| Crystal | Space group | Functional | Formation energy [eV atom⁻¹] |
|---|---|---|---|
| VNbSe5 | C2 | r²SCAN | -0.57 |